When the etch step (*O)SiF3 + CH3F(g) → *OCH3 + SiF4(g) (CH3F breaking the last Si-O back bond; once the site has reacted with 2 HF) on amorphous SiO2 surface with a coverage of 4.1 OH/nm² (Si site with initial Si-F bond lengths of 1.56, 1.57 and 1.57 Å and Si-O of 1.60 Å, cleavage of the 1.60 Å bond, 1.45 nm² surface cell) is calculated with r2SCAN+rVV10 (remark: one patch of a glass that a learned potential made; one site of one small amorphous model; the surface is metastable, as it has a lower form), the Si-F distance at the transition state (a bond that the reaction forms) is 1.71 Å, the O-C distance at the transition state (a bond that the reaction forms) is 2.23 Å, the fluorine–carbon separation in the transition state for the bond that breaks is 2.11 angstrom, the silicon–oxygen separation in the transition state for the bond that breaks is 1.68 angstrom and the lower bound on the imaginary frequency of the transition state is 464 1/cm.